InTe2 (P-3m1) / LDA (remark: doubtful: it includes the strain energy of another functional's geometry) / formation energy per atom -0.1 eV per atom
TiMoNiGa5 (Pmm2) / r2SCAN / formation energy per atom -0.3 eV per atom
Ag2AlGaS4 (I-4) / PBEsol+D3 (remark: doubtful: it includes the strain energy of another functional's geometry) / formation energy per atom -0.7 eV per atom
AuAlGeSe4 (I-4) / r2SCAN / formation energy per atom -0.5 eV per atom